compound & system & theory & remark & transition level above valence band of GaAs (-1/-2) [eV] \\
\hline
V_O near the HfO$_{2}$/GaAs(110) interface & 0.8 Å into the amorphous HfO2 from interface 1, the upper (110) face of GaAs against HfO2, at a site bonded to 1 Ga + 2 Hf & TASK & one site in one model; a metastable level in HSE06; the glass itself may hold the carrier; not converged with the cell's size; the same calculation in HSE06 missed its lab check & 1.09 \\
an As dangling bond (backed by two Ga and one Al) with added F near the interface of Al2O3 on As-terminated GaAs(001) & 1.0 Å into the GaAs from interface 2, the lower As-terminated (001) face of GaAs against Al2O3 & HSE06 hybrid DFT & one site in one model; a lower structure may be missing; the passivant doesn't stay bonded at the defect; includes a wider rearrangement of the stack; the defect moves or rebonds away from this site; this method missed its lab check & 0.81 \\